Simulation summary

Calculations on In-substituted beta-Ga2O3 (C2/m, Ga-site fraction 1.67%, dopant concentration 6.3×10²⁰ cm⁻³) (neutral impurity under periodic boundary conditions, site surrounded by 6 O, cell held at the undoped r2SCAN lattice, without spin-orbit coupling) with TASK on r2SCAN geometries (remark: not checked against measurements) yield a conduction band velocity renormalization v/v_undoped at the nominal Fermi level for one electron per dopant (corrected for Brillouin-zone folding) of 1, a spectral weight of the unfolded conduction band at the level corresponding to one electron per dopant of 100 %, a site-projected CB weight on In (at the filling level for 1 electron/dopant) of 1.2 % and a site-projected conduction-band weight (replaced atom, before doping, at the level reached with one electron per dopant) of 0.9 %.

With PBE0-D3(BJ)//ωB97X-D3(BJ), we obtain for the gas-phase dissociative ionization e⁻ + B(vinyl)3 → B(vinyl)2⁺ + C2H3 + 2 e⁻ (remark: not checked against measurements) a thermodynamic threshold (T = 0 K) of 10.78 eV.

Calculations on an O atom (bonded to 3 In and 1 Zn at 1.97 to 2.32 Å) in amorphous 2:1:2 indium-gallium-zinc oxide (quenched sample no. 2, free of defects) with LAK on r2SCAN geometries (remark: such values missed their lab check; a learned potential made the glass) yield a NQCC C_Q for ¹⁷O of -1.14 MHz.

With RPBE on rescaled r2SCAN geometries, we obtain for a free-standing (111) slab, 1.13 nm thick, of AlPt in P213 (16-atomic-layer slab, asymmetrically terminated, top ending in Pt and truncated 0.87 Å above the next Al layer) (remark: this method missed its lab check on elements' work functions) a mean work function φ (upper and lower surfaces) of 4.57 eV.

Calculations on L10 GaTi in P4/mmm (r2SCAN-relaxed structure) with LAK yield a specific Sharvin conductance, (001) plane of 0.612 ×10¹⁵ S/m², a specific Sharvin conductance, (100) plane of 0.751 ×10¹⁵ S/m², a specific Sharvin conductance, (110) plane of 0.817 ×10¹⁵ S/m², a specific Sharvin conductance, (101) plane of 0.736 ×10¹⁵ S/m² and a specific Sharvin conductance, (111) plane of 0.806 ×10¹⁵ S/m².

With PBE0-D3(BJ), we obtain for gaseous ZnEt2(NH2Me) a dipole moment of 3.30 D, an orbital energy of the HOMO of -5.93 eV, a computed frontier orbital energy gap of 5.46 eV, a ZPVE of 512.2 kJ mol⁻¹, a standard molar entropy at 298 K of 455 J/(mol K) and a harmonic vibrational frequency of the most intense IR band of 3008 cm⁻¹.

Calculations on a Zn atom (bonded to 4 O; to 5 O without the defect; 3.86 Å from the defect) at interstitial H (charge -1; as H on metal; nearest metals Zn at 1.7 Å, Zn at 1.7 Å, Zn at 1.8 Å, In at 2.9 Å and Zn at 3.3 Å) in amorphous 5:1:6 indium-gallium-zinc oxide with r2SCAN meta-GGA (remark: such values missed their lab check; a learned potential made the glass; usually not the lowest form at this charge; includes a lasting rearrangement of the glass) yield a ⁶⁷Zn C_Q of -16.3 MHz and a η_Q of 0.47.

Calculations on the cleavage of the Si–Si bond in the Si cluster model SiH2(OH)-SiH2OH by aqueous F⁻ (explicit solvation by 3 further H2O, 1 mol dm⁻³ etchant, by an associative mechanism) with r2SCAN-D4/SMD//B3LYP-D4 (remark: this method missed its lab check; the change with temperature is unreliable) yield a decadic logarithm of the Eyring–Polanyi rate per bond in s⁻¹ at 80 °C with etchant at 1 mol dm⁻³ of 1.9.

Calculations on an O atom (bonded to 4 Hf at 2.14 to 2.33 Å; 4.2 Å into the amorphous HfO2 from the electrode's outer plane) in a stack of amorphous HfO2 between TaN(001) electrodes with 4.8 more O per nm² with LAK ΔSCF on r2SCAN geometries (remark: atoms' shifts narrowly missed their lab check; one small model of the interface; the stack has a lower, rebuilt form; the oxide's binding energies are probably too high) yield an O 1s BE (vs. E_F, calibrated to one measured line) of 531.21 eV.

With r2SCAN+rVV10//rev-vdW-DF2, we obtain for the elementary step CCCO* + * → C2* + CO* on Ru(10-15) (remark: the same calculation in rev-vdW-DF2 missed its lab check) an E_a from the adsorbed reactant of 0.22 eV.

With HSE06 hybrid DFT, we obtain for oxygen interstitial defect in a-In-Ga-O, In/Ga = 1/1 (at a site where it rests at charge 0 as a peroxide ion, with O bonded to Ga at 1.96 Å, Ga at 2.01 Å, and O bonded to Ga at 1.89 Å) (remark: a learned potential made the glass; not checked against measurements, and a related check on crystals missed; one site in one model) a transition level (-2/0) above E_v of 1.67 eV.

With HSE06 on r2SCAN geometries, we obtain for a Zn atom (neighbours O at 1.95, 1.95, 1.99 and 2.03 Å; nearest metal Ga at 2.93 Å; 2.83 Å from the defect) at interstitial H (charge 0; as H on metal; nearest metals Zn at 1.8 Å, Zn at 1.9 Å, Zn at 2.8 Å, Zn at 3.1 Å and Ga at 3.3 Å) in amorphous oxide of Ga and Zn in the atomic ratio 2:1 (remark: a learned potential made the glass; the isotropic part lacks core polarization; this form is never the stable one in HSE06) an a_iso(⁶⁷Zn) of -3.5 MHz, a principal ⁶⁷Zn hyperfine coupling constant of smallest magnitude of -3.2 MHz, a principal value of A(⁶⁷Zn) with the second-largest magnitude of -3.5 MHz and a ⁶⁷Zn hyperfine coupling A_zz (largest-magnitude principal value) of -3.8 MHz.